First-principles data

When interstitial Li in BaSn3O4 (P-62c, No. 190) is calculated with r2SCAN, against HSE06's band edges, the defect's donor level, below the conduction-band bottom is 0.54 eV, the defect's acceptor level, above the valence-band top is 2.19 eV and the defect's deepest level, from the nearer band edge is 0.54 eV.
When AgPb11Sn4Te16 (P1, No. 1) is calculated with HSEsol, the calculated band gap is 0.00 eV.
When CsYCdSe3 (Cmcm) is calculated with r²SCAN, the bulk modulus is 25 GPa.
We ran r2SCAN+rVV10 on TlNbOBr4 (C2, No. 5) and found that its bulk modulus is 21 GPa.
When interstitial C in Sc6IrO12 (R-3, No. 148) is calculated with r²SCAN, the volume that one added C atom takes up is 11.5 Å³ and the change of the cell's net moment with one C atom added is 0.00 μB.
We ran r2SCAN+rVV10 on Bi7ZrSb24Se48 (Cm, No. 8) and found that its bulk modulus is 30 GPa.
When SrAg2Bi2 (P4/nmm, No. 129) is calculated with r2SCAN+rVV10, the density is 8.60 g/cm³, the energy above competing phases is 63 meV/atom, the cohesive energy is 3.05 eV/atom and the states at Fermi level is 0.27 per eV per atom.
We ran HSE06 on V3Si2O8 (Cmce, No. 64) and found that its formation energy is -2.77 eV/atom.
We ran r2SCAN+rVV10 on BaSr2O3 (P-3m1) and found that its bulk modulus is 90 GPa.
We ran PBEsol on KSn3Te4 (Cmmm, No. 65) and found that its formation energy is -0.38 eV/atom.
When strontium dialuminate (SrAl4O7) (C2/c, No. 15) is calculated with HSE06, the complexity factor of the electrons in HSE06 is 1, the electron mass in HSE06, in the lightest direction is 0.42 mₑ, the electron mass in HSE06, in the heaviest direction is 0.45 mₑ, the least vertical distance from the electrons' band to the next, near its edge, in HSE06 is 2.46 eV, the assured complexity factor of the electrons in HSE06 is 1 and the assured density-of-states mass of the electrons in HSE06 is 0.43 mₑ.
When YSb3Te6 (R3m, No. 160) is calculated with HSE06, the calculated least direct gap is 0.69 eV and the calculated band gap with spin-orbit coupling is 0.21 eV.
When TbTiO3Cl (C2/m, No. 12) is calculated with HSE06 (remark: 4f levels left out), the calculated least direct gap is 4.97 eV.
When Rb2HfSe3 (C2/c, No. 15) is calculated with r2SCAN+rVV10, the net magnetic moment is 0.00 μB/atom.
We ran r²SCAN on K4Be3O5 (C2/c, No. 15) and found that its volume is 14.6 Å³/atom.
When Na6Sn2Se7 (C2/c, No. 15) is calculated with HSE06, the calculated least direct gap is 2.41 eV and the calculated band gap with spin-orbit coupling is 2.35 eV.
When the (411) surface plane of La3Ag3Bi4 (I-43d, No. 220) is calculated with r²SCAN (remark: may be polar), the surface energy is 0.87 J/m2.
We ran r²SCAN on Ba4Ir3O10 (Cmce) and found that its bulk modulus is 108 GPa.
When TbTi4N6 (C2/m, No. 12) is calculated with r²SCAN, the shear modulus is 134 GPa and the Young's modulus is 332 GPa.
We ran r²SCAN on the (10-17) surface plane of corundum-type rhodium(III) oxide (remark: may be polar) and found that its surface energy is 1.91 J/m2.
When palmierite-type Ba3Nb2O8 (R-3m) is calculated with DD-r2SCANH with spin-orbit coupling, the excess of the least direct gap over the band gap by DD-r2SCANH is 0.08 eV.
We ran band alignment in G0W0 (on r2SCAN's bands) on the (100) surface plane of KZn4As2P (P4/mmm, No. 123) and found that its ionisation energy by G0W0 is 5.48 eV and its electron affinity by G0W0 is 4.67 eV.
We ran r²SCAN on the (110) surface plane of Nd2Nb3Si4 (P2_1/c, No. 14) and found that its surface energy is 1.81 J/m2.
We ran r²SCAN on Bi12NiIn3O28 (P1, No. 1) (remark: the magnetic order is undecided) and found that its net magnetic moment is 0.02 μB/atom.
We ran PBEsol on TiV2 (I4/mmm) and found that its net magnetic moment is 0.00 μB/atom.
We ran r²SCAN on the (100) surface plane of Zr5RuSb2 (I4/mcm, No. 140) and found that its work function is 3.90 eV.
When interstitial C in θ-TaN (P-6m2) is calculated with r²SCAN, the binding energy of one added C atom is -6.03 eV, the volume that one added C atom takes up is 9.9 Å³ and the change of the cell's net moment with one C atom added is 0.00 μB.
Experiment gives BiOCl (P4/nmm) a formation enthalpy of -1.27 eV/atom (298 K). We ran r2SCAN+rVV10 on tetragonal BiOCl (P4/nmm) (no spin) and found that its formation energy is -1.50 eV/atom.
When CaRh3 (C2/m) is calculated with r²SCAN, the formation energy is -0.29 eV/atom.
We ran a learned potential on MnRuAs (P-62m, No. 189) (pair: Mn Ru) and found that its cost of the cheapest exchange of two atoms by a learned potential, in cells that it relaxed and DFT didn't is 0.87 eV and its height of the lowest other order in the smallest cells, or in any if it lies clearly below the crystal, by a learned potential, in cells that it relaxed and DFT didn't is 91 meV per atom.
In experiments on NiFe2O4 (Fd-3m), the ordered moment is 4.73 μB (for Fe, octahedral site, neutron diffraction). In experiments on NiFe2O4 (spinel, Fd-3m), the saturation magnetisation is 0.34 T (293 K). We ran r2SCAN+rVV10 on B-site ordered inverse spinel nickel ferrite (P4_122, No. 91) and found that its largest atomic moment is 3.79 μB, its magnetisation is 0.33 T and its lead of parallel spins over the best other order is -308 meV per magnetic atom.
We ran r2SCAN+rVV10 on a neutral In vacancy in tetragonal thallium indium ditelluride (in the indium-rich limit) and found that its formation energy is 2.77 eV.